First-principles data

Calculations on the (103) surface of nickel indium antimonide (NiInSb2) in I-42d, No. 122 (no spin) with r²SCAN+rVV10 yield a γ_surf of 0.42 J/m^2.